Computed values

At the r2SCAN+rVV10 level, monoclinic bismuth tin sulfide (BiSn4S7) (No. 8) shows a ⟨q_Bader⟩(Bi) of 1.32 e, a ⟨q_Bader⟩(Sn) of 1.30 e and a ⟨q_Bader⟩(S) of -0.93 e.